Task: estimate the DFT-r2SCAN result for Ag4 Ca5 Pd1 (P4/mmm) ([100] axis strained by +1%, remaining dimensions unchanged).
Answer: average distance from each atom to its closest neighbor 3.158 Å, shortest Pd nearest-neighbour distance 3.086 Å and largest Pd–ligand distance in the first coordination shell 3.086 Å

Task: estimate the DFT-r2SCAN result for WC-type NbN (P-6m2) (+1.5% shear strain between [1-100] and [0001]).
Answer: average distance from each atom to its closest neighbor 2.214 Å, shortest N nearest-neighbour distance 2.214 Å and largest N–ligand distance in the first coordination shell 2.247 Å

Q: What does DFT-r2SCAN give for O'3-sodium nickelate (+1.5% equibiaxial strain in (001), other strain components zero)?
A: The average distance from each atom to its closest neighbor is 2.018 Å, the shortest Na nearest-neighbour distance is 2.332 Å and the largest Na–ligand distance in the first coordination shell is 2.360 Å.

Q: What does DFT-HSE06 give for A-lanthanum(III) oxide (+3.6% [0001]/[1$\bar{1}$00] shear strain)?
A: The average distance from each atom to its closest neighbor is 2.422 Å, the shortest La nearest-neighbour distance is 2.354 Å and the largest La–ligand distance in the first coordination shell is 2.792 Å.

Task: estimate the DFT-r2SCAN result for a sheet of GeSSe.
Answer: average distance from each atom to its closest neighbor 2.470 Å, vertical height h between the lowest and highest atoms 2.866 Å, a-axis lattice constant 3.513 Å and avg. NN distance at the Ge site (6 neighbors) 2.484 Å

Task: estimate the DFT-PBEsol result for PtNi (Pmmn) (+2% uniaxial strain along [001], other dimensions held).
Answer: average distance from each atom to its closest neighbor 2.548 Å, shortest Pt nearest-neighbour distance 2.548 Å and largest Pt–ligand distance in the first coordination shell 2.808 Å

Task: estimate the DFT-r2SCAN result for As1 B3 P3 Sb1 (Cm) (with the lattice vectors of AlB$_{3}$P$_{3}$As).
Answer: average distance from each atom to its closest neighbor 2.059 Å and avg. NN distance at the Sb site (4 neighbors) 2.503 Å

Q: What does DFT-r2SCAN give for Ag1 Hf1 Pd1 (I4mm) ([110] axis strained by +1%, remaining dimensions unchanged)?
A: The average distance from each atom to its closest neighbor is 2.805 Å, the shortest Pd nearest-neighbour distance is 2.788 Å and the largest Pd–ligand distance in the first coordination shell is 3.040 Å.

Task: estimate the DFT-r2SCAN result for Al5 As2 Sb3 (R$\bar{3}$m) ([0001] axis strained by +2%, remaining dimensions unchanged).
Answer: average distance from each atom to its closest neighbor 2.738 Å, shortest Al nearest-neighbour distance 2.654 Å and largest Al–ligand distance in the first coordination shell 2.930 Å

Q: What does DFT-r2SCAN give for Al1 Cu2 Sc2 (P4/mbm) (with the lattice vectors of Sc$_{2}$Cu$_{2}$In)?
A: The average distance from each atom to its closest neighbor is 2.676 Å and the avg. NN distance at the Al site (14 neighbors) is 3.128 Å.

Q: What does DFT-r2SCAN give for Ba2 Cd4 In1 Si3 (P$\bar{4}$m2) (with the lattice vectors of Ba$_{2}$Ag$_{4}$InSi$_{3}$)?
A: The average distance from each atom to its closest neighbor is 2.796 Å and the d$_{avg}$ (Cd site to first-shell neighbours) is 2.708 Å.

Task: estimate the DFT-PBEsol result for Ag1 Co1 Ru2 (P4/mmm) (with the lattice vectors of CoRu$_{2}$Cu).
Answer: average distance from each atom to its closest neighbor 2.479 Å and avg. NN distance at the Ag site (12 neighbors) 2.674 Å